{"formula": "SrAl₂O₄ (strontium aluminate)", "sg": "P2₁", "case": "temperature: 600", "xc": "Boltzmann equation in PET-MAD, on a structure that the potential relaxed and DFT didn't", "off-diagonal share of the lattice thermal conductivity at 600 K in an MLIP-based BTE calculation [%]": 49.00, "Γ_4ph/Γ_total of heat-carrying modes (600 K, BTE, ML potential) [%]": 11.0, "mean free path above which phonons carry half of the heat at 600 K (Boltzmann transport, machine-learned potential) [nm]": 5.6, "a-axis lattice thermal conductivity at 600 K (BTE, machine-learned potential) [W/m-K]": 2.01, "MLIP-BTE κl ∥ b at 600 K [W/m-K]": 1.47, "lattice thermal conductivity along [001] at 600 K obtained by solving the BTE with MLIP force constants [W/m-K]": 1.64}